| Compound | Method | Remark | d_min(adatom–Si) at the lowest-energy adsorption site [Å] | Adatom height at the lowest-energy site, relative to the outermost atom of the clean surface [Å] | net atomic charge from Bader analysis at the most stable site [e] | Absolute Hirshfeld spin moment of the adatom at its most stable site [Bohr magnetons] |
|---|---|---|---|---|---|---|
| individual molybdenum atom on otherwise adsorbate-free silicon (100) with rows of buckled dimers forming a p(2×2) structure | r²SCAN+rVV10 | it lies within the top layers, so is no ordinary adatom | 2.28 | -0.30 | 0.05 | 0.00 |